{"formula": "amorphous InGaZnO_x (In/Ga/Zn molar ratio 3/2/1)", "case": "O atom (bonded to 2 In and 1 Ga at 1.88 to 2.15 Å), quenched sample no. 5, free of defects", "xc": "LAK on r2SCAN geometries", "remark": "such values missed their lab check; a learned potential made the glass", "quadrupole coupling C_Q of ¹⁷O [MHz]": 5.24}
{"formula": "amorphous In-Zn oxide (In:Zn = 5:1)", "case": "O atom (bonded to 1 In and 2 Zn at 1.91 to 2.07 Å), defect-free, quenched sample 3", "xc": "LAK on r2SCAN geometries", "remark": "such values missed their lab check; a learned potential made the glass", "quadrupole coupling C_Q of ¹⁷O [MHz]": 4.13}
{"formula": "amorphous indium zinc oxide with an atomic In:Zn ratio of 1:3", "case": "O atom (bonded to 1 In and 3 Zn; 3.10 Å from the defect) at two interstitial H from a split H2 (charge 0; as one H on metal and a hydroxyl; the metals nearest to either H are Zn at 1.6 Å, Zn at 1.7 Å, Zn at 2.5 Å, Zn at 2.5 Å and In at 2.7 Å)", "xc": "LAK on r2SCAN geometries", "remark": "such values missed their lab check; a learned potential made the glass; includes a lasting rearrangement of the glass", "quadrupole coupling C_Q of ¹⁷O [MHz]": -2.35}
{"formula": "a-Ga2O3", "case": "O atom (bonded to 3 Ga; 3.50 Å from the defect) at interstitial H (charge -1; as a hydroxyl; nearest metals Ga at 2.4 Å, Ga at 2.5 Å, Ga at 2.7 Å, Ga at 2.9 Å and Ga at 3.2 Å)", "xc": "LAK on r2SCAN geometries", "remark": "such values missed their lab check; a learned potential made the glass; metals trap two of the electrons; includes a lasting rearrangement of the glass", "quadrupole coupling C_Q of ¹⁷O [MHz]": 5.44}
{"formula": "amorphous InGaZnO_x (In/Ga/Zn molar ratio 2/1/2)", "case": "O atom (bonded to 2 In, 1 Ga and 1 Zn at 1.86 to 2.20 Å), quenched sample no. 5, free of defects", "xc": "r2SCAN with semicore states", "remark": "such values missed their lab check; a learned potential made the glass", "quadrupole coupling C_Q of ¹⁷O [MHz]": -1.59}
{"formula": "amorphous InGaZnO_x (In/Ga/Zn molar ratio 1/3/6)", "case": "O atom (bonded to 2 Ga and 1 Zn; 2.55 Å from the defect) at an O vacancy (charge 0; the missing O was bonded to 1 Ga and 2 Zn; nearest metals Zn at 1.3 Å, Ga at 1.6 Å, Ga at 2.8 Å, Zn at 2.9 Å and Zn at 3.4 Å)", "xc": "LAK on r2SCAN geometries", "remark": "such values missed their lab check; a learned potential made the glass", "quadrupole coupling C_Q of ¹⁷O [MHz]": 4.49}
{"formula": "amorphous gallium zinc oxide with an atomic Ga:Zn ratio of 1:1", "case": "O atom (neighbours Ga at 1.82 Å (which has 4 O), Ga at 1.84 Å (4 O), Zn at 2.08 Å (4 O); 2.6 Å from the defect) at an O vacancy with one H 2.5 Å away (charge -1; as H on metal; the missing O was bonded to 1 Ga and 2 Zn; the metals nearest to the vacant site are Ga at 1.6 Å, Zn at 1.7 Å, Zn at 2.2 Å, Ga at 2.9 Å and Ga at 3.3 Å)", "xc": "HSE06 on r2SCAN geometries", "remark": "such values missed their lab check; a learned potential made the glass; metals trap two of the electrons", "quadrupole coupling C_Q of ¹⁷O [MHz]": 5.88, "field-gradient asymmetry η": 0.15}
{"formula": "amorphous InGaZnO_x (In/Ga/Zn molar ratio 2/3/1)", "case": "O atom (bonded to 2 Ga and 1 Zn; 3.74 Å from the defect) at an O vacancy (charge +2; the missing O was bonded to 2 Ga and 1 Zn; nearest metals Zn at 2.2 Å, In at 2.5 Å, Ga at 2.7 Å, Ga at 3.0 Å and Zn at 3.2 Å)", "xc": "LAK on r2SCAN geometries", "remark": "such values missed their lab check; a learned potential made the glass", "quadrupole coupling C_Q of ¹⁷O [MHz]": 5.31}